Computed values

RPBE ΔSCF on r2SCAN+rVV10 geometries predicts that a Ti atom (bonded to 4 I, and to 2 Si and 2 Ti of the surface) of intact adsorbed TiI4 on clean (001)-oriented C54 TiSi₂ surface (areal coverage of 0.64 per square nanometer) (remark: not checked against measurements; the thin slab distorts; the surface is metastable, as it has a lower form; partly dissociated, with a bond stretched by over 18%; less sure for a transition metal in a compound) has a core-level Ti 2p3/2 binding-energy shift (relative to Ti bonded to 4 I in gaseous titanium tetraiodide, after adding the adsorbate-free surface's work function) of -4.84 eV. RPBE ΔSCF on r2SCAN+rVV10 geometries gives a surface Ti atom (bonded to 5 N, and to Cl of the adsorbate; 0.1 Å below the adsorbate-free surface's top heavy atom; one of 3 alike) beside reacted SiMeCl3 (split into CH3Cl2Si (on Ti) and Cl (on Ti)) on clean TiN(100) slab (areal coverage of 0.86 per square nanometer) (remark: its lab check passed, but had no case like this; other products may be lower) a core-level Ti 2p3/2 binding-energy shift (relative to the substrate's own line) of 0.20 eV. r2SCAN ΔSCF on r2SCAN+rVV10 geometries predicts that a Ti atom (in C8H19O3Ti; bonded to 3 O, and to 2 O of the surface) of the adsorbed product of the step O-Ti(OtBu)3* + H2O → O-Ti(OH)(OtBu)2* + tBuOH (earlier: Ti(OtBu)4 binds at O-H and loses OtBu as tBuOH) on surface-hydroxylated anatase TiO₂(001) (4.7 OH_t/nm²) (areal coverage of 0.78 per square nanometer) (remark: its lab check passed, but had no case like this; the real surface's full reconstruction is left out; the product may have lower forms; less sure for a transition metal in a compound) has a core-level Ti 2p3/2 binding-energy shift (relative to the substrate's own line) of -0.59 eV, an initial-state part of the Ti 2p3/2 shift (relative to the substrate's own line) of -0.99 eV and a final-state (screening) part of the Ti 2p3/2 shift (relative to the substrate's own line) of 0.40 eV.